Simulation summary

Formula & Case & Theory & Remark & Result \\
\hline
CsCl-type RhAl(110) under a thin melt-quenched TaN layer & layer of 44 atoms per nm², mean of 2 samples, 100 Å² surface cell & r2SCAN & a learned potential made the layer & d_Al-N (mean, added atom–substrate bonds) 2.11 angstrom; d_Al-Ta (mean, added atom–substrate bonds) 3.01 angstrom; d_Rh-Ta (mean, added atom–substrate bonds) 2.81 angstrom \\
D019 Al3Y(0001) under a thin melt-quenched TiN layer & 44 atoms/nm² layer, averaged over 2 samples, 137 Å² surface cell & r2SCAN & a learned potential made the layer & d_Al-N (mean, added atom–substrate bonds) 2.02 angstrom; d_Al-Ti (mean, added atom–substrate bonds) 2.92 angstrom; d_Y-N (mean, added atom–substrate bonds) 2.39 angstrom; d_Y-Ti (mean, added atom–substrate bonds) 3.29 angstrom \\
L12 Al3Zr(111) under a thin melt-quenched TiN layer & 43 atoms/nm² layer, averaged over 2 samples, 116 Å² surface cell & r2SCAN & a learned potential made the layer & d_Al-N (mean, added atom–substrate bonds) 1.95 angstrom; d_Al-Ti (mean, added atom–substrate bonds) 2.87 angstrom; d_Zr-N (mean, added atom–substrate bonds) 2.29 angstrom; d_Zr-Ti (mean, added atom–substrate bonds) 3.17 angstrom \\
fcc Al(111) under a thin melt-quenched TiN layer & layer of 43 atoms per nm², mean of 2 samples, 111 Å² surface cell & r2SCAN & a learned potential made the layer & d_Al-N (mean, added atom–substrate bonds) 1.94 angstrom; d_Al-Ti (mean, added atom–substrate bonds) 2.88 angstrom \\
P21/m AuAl(010) under a thin melt-quenched TiN layer & layer of 44 atoms per nm², mean of 2 samples, 160 Å² surface cell, cell with β = 92° & r2SCAN & a learned potential made the layer & d_Al-N (mean, added atom–substrate bonds) 1.98 angstrom; d_Al-Ti (mean, added atom–substrate bonds) 2.95 angstrom; d_Au-Ti (mean, added atom–substrate bonds) 3.01 angstrom \\